Simulation summary

We ran r²SCAN on Ag3PdSc3O8 [#12] and found that its root-mean-square displacement of Ag along one axis at 298 K is 0.125 Å, its root-mean-square displacement of Pd along one axis at 298 K is 0.073 Å, its root-mean-square displacement of Sc along one axis at 298 K is 0.089 Å and its root-mean-square displacement of O along one axis at 298 K is 0.089 Å.
We ran HSE06 + spin-orbit coupling on free carriers (electrons) in ZrS2 [#166] and found that its Seebeck coefficient at 900 K and a carrier concentration of 1e+18 cm⁻³ is -714 μV/K, its Seebeck coefficient at 900 K and a carrier concentration of 1e+19 cm⁻³ is -516 μV/K, its Seebeck coefficient at 900 K and a carrier concentration of 1e+20 cm⁻³ is -321 μV/K and its Seebeck coefficient at 900 K and a carrier concentration of 1e+21 cm⁻³ is -145 μV/K.